{"compound": "GaAl2As2Sb", "space_group": "I-4m2", "method": "HLE17", "computed band gap [eV]": 1.14}
{"compound": "PbB2S3F2", "space_group": "P31m", "method": "HSE06+BSE", "binding energy of the lowest direct exciton [eV]": 0.539, "energy of the lowest bright exciton [eV]": 4.103, "refractive index at 589 nm with excitons": 2.471}
{"compound": "Ni-Al-Bi compound Ni3Al2Bi", "space_group": "P-6m2", "method": "DFT-HSE06", "remark": "without LO-TO splitting", "highest zone-center phonon frequency [cm-1]": 315}
{"compound": "Ti6Si2P", "space_group": "P-62m", "method": "PET-OMat-S (machine-learned potential)", "lowest optical phonon at the zone centre (negative if imaginary) [cm⁻¹]": 165.9}